[r2SCAN+rVV10] La3MgO in Pm-3m, (110) surface, ending in LaMgO over 2 La: E_vac − E_F = 2.67 eV
[r2SCAN] rhombohedral LaNiO3, (0001) slab, outermost layer half a plane of Ni, subsurface LaO3: local magnetic moment of the topmost Ni atoms = 1.30 μB